Formula	Theory	Remark	Result
TiF2 adsorbed on the Al-terminated Al3Ti(110) surface	r2SCAN+rVV10//rev-vdW-DF2	the same calculation in rev-vdW-DF2 missed its lab check	formation energy w.r.t. Ti(s) + HF(g) + H2(g) -4.03 eV
gas-phase reaction In(NCO)3 → In(NCO)2 + NCO	CCSD(T)//PBE0-D3(BJ)	not checked against measurements	BDE_298 345.2 kJ mol⁻¹